First-principles data

Task: estimate the TM result for Mg substituting for Zn in Sc4AgZn2In (R-3m) (1 in 8).
Answer: near-Fermi-level density of states (DOS, window half-width ≈ 0.4 eV) 0.845 states/eV per atom

Task: estimate the r2SCAN meta-GGA result for CuSnBi (F4̄3m).
Answer: a 6.627 Å